In the lab, LiInS2 (Pna21) shows a band gap of 3.57 eV (298 K). We ran r²SCAN on lithium indium disulfide (space group R-3m) and found that its minimum direct band gap in r2SCAN (starting point of the model) is 2.34 eV.